Formula & Symmetry & Theory & Average distance between Zn and its 16 nearest neighbours [Å] \\
\hline
Ag4Cu4Zn3Cd & Pmm2 & DFT (PBEsol) & 3.022 \\